{"compound": "ScAlN2", "space_group": "I41/amd", "system": "(001) surface, 6.3 Å film", "method": "WC", "remark": "doubtful: it includes the strain energy of another functional's geometry", "surface energy γ [J/m2]": 1.52}
{"compound": "Ga₂SiO₅", "space_group": "Pnma", "system": "neutral vacancy on the gallium sublattice (V_{Ga}) (6-fold site), 32-atom cell, from the pure elements", "method": "PBE", "defect formation enthalpy ΔH_f [eV]": 9.78}
{"compound": "fct CoPt(110) surface", "system": "5.6 Å film", "method": "PBEsol", "surface energy γ [J/m2]": 2.63}
{"compound": "In₆Te₃Se₂S", "space_group": "P3m1", "method": "PET-OMat-S+D3(BJ) (machine-learned potential)", "bulk modulus [GPa]": 27}
{"compound": "Hf3Zr3N6S2O", "space_group": "Cm", "method": "PBEsol", "conduction-band effective mass [mₑ]": 0.56}
{"compound": "ordered RbCl₀.₅Br₀.₅(110) surface", "space_group": "P4/mmm", "system": "11.6 Å film", "method": "PW91", "remark": "doubtful: it includes the strain energy of another functional's geometry", "surface energy γ [J/m2]": 0.16}
{"compound": "ordered MgAl₀.₅In₀.₅PO₅", "space_group": "P2₁", "method": "MACE-MPA-0 (machine-learned potential)", "shear modulus (VRH average) [GPa]": 29.14, "Young's modulus E in the Hill approximation [GPa]": 75.76, "highest Gamma-point phonon wavenumber of the calculated cell [cm^-1]": 1072, "Voigt-Reuss-Hill Poisson ratio ν_VRH": 0.300, "polycrystalline P-wave velocity [km/s]": 5.714, "aggregate shear-wave velocity V_S [km/s]": 3.054}
{"compound": "ordered WGe₀.₅Si₁.₅", "space_group": "Cmmm", "method": "AM05", "density of states within about 0.4 eV of the Fermi energy [states/eV per atom]": 0.153}
{"compound": "corundum-type In₂O₃(0001) surface", "space_group": "R3̄c", "system": "9.8 Å film", "method": "HSE06@PBE", "VBM depth below vacuum [eV]": 7.62, "observed": "In2O3 (Ia-3): ionisation energy 8.15 eV"}
{"compound": "ordered W₀.₂₅Mo₀.₇₅Te₂", "space_group": "Imm2", "system": "neutral vacancy on the tellurium sublattice (V_{Te}) (site 4 of 4), 24-atom cell, from the pure elements", "method": "optB88-vdW", "remark": "doubtful: it includes the strain energy of another functional's geometry", "defect formation enthalpy ΔH_f [eV]": 2.82}
{"compound": "Mn₂ZnAl(110) surface", "space_group": "P4/mmm", "system": "3.8 Å film", "method": "PBEsol", "density of states within about 0.2 eV of the Fermi energy [states/eV per atom]": 1.050, "spin polarization around the Fermi energy [%]": -49.21, "highest spin moment of any atom [Bohr magnetons]": 3.275}
{"compound": "Hg2Zn3S5", "space_group": "R3m", "system": "(11-20) surface, 7.8 Å film", "method": "PBEsol", "mean nearest-neighbour distance [angstrom]": 2.331, "extent of the slab's atomic coordinates along the surface normal [angstrom]": 6.751, "shortest interatomic distance [angstrom]": 2.239}